When TiTaC2 (R-3m) is calculated with DFT-r2SCAN, the crystallographic density Dx is 9.86 g cm⁻³, the energy above the lowest-energy combination of other phases is 10 meV atom⁻¹, the energy of cohesion is 7.86 eV/atom and the total density of states (TDOS) at EF is 0.28 per eV per atom. We ran DD-r²SCANH with spin-orbit coupling on Cs2Li3F5 (P321) and found that its computed band gap is 10.73 eV. When a rutile SnO2(100) slab is calculated with DFT-r2SCAN, the surface energy γ is 1.46 J/m². When beryllium-doped GaSb with a dopant concentration of 10^19.75 cm⁻³, annealed at 550 °C after growth at 550 °C, an anion share of 0.65 and a hydrogen partial pressure of 10^−0.5 bar is calculated with VASP (PBEsol with hybrid band edges), the log10 hole carrier concentration (cm-3) is 19.75, the log10(compensating charge concentration [cm^-3]) is 15.68, the log₁₀ solid solubility (cm⁻³) is 19.73 and the chemical potential excess over saturation is 0.00774 eV. We ran DFT-PBE on a tetragonal AuNa2(110) slab (#140) (a different cut) and found that its surface energy γ is 0.38 J/m². We ran r²SCAN+rVV10 on triclinic K2H7F9 (#1) and found that its V/N is 12.9 Å^3/atom. When monoclinic Pb2TlCl2F5 (#12) is calculated with r²SCAN+rVV10, the ΔEf is -2.01 eV/atom. We ran DFT-r2SCAN on orthorhombic AlPbF7 (#74) and found that its crystallographic density Dx is 4.47 g cm⁻³, its energy above the lowest-energy combination of other phases is 41 meV atom⁻¹ and its energy of cohesion is 4.22 eV/atom.